First-principles data

Formula & Case & Method & Remark & Result \\
\hline
SiO$_{2}$ on Si(001) under 1.5% biaxial tensile strain & Si atom (bonded to 4 O at 1.62 to 1.64 Å; 5.4 Å from the defect's centre; 4.0 Å into the amorphous SiO2 from the other interface) at interstitial H (charge +1; 4.7 Å into the amorphous SiO2 from the interface) in a stack & DFT-HSE06 & one small model of the interface & silicon partial atomic charge (IAO scheme, ground state) 1.86 e \\
hydroxylated wurtzite ZnO(0001), with 5.6 bridging OH per nm² & N atom (bonded to 2 H and N, and to Zn of the surface; donating an H bond to O; one of 2 alike) of intact adsorbed N2H4, coverage 0.92 per nm² & PBEsol ΔSCF on r2SCAN+rVV10 geometries & not checked against measurements; the slab has an unscreened polarization field; a bond of the surface opens & N 1s core-level shift with respect to N bound to 2 H and another N in gaseous N$_{2}$H$_{4}$ -1.82 eV \\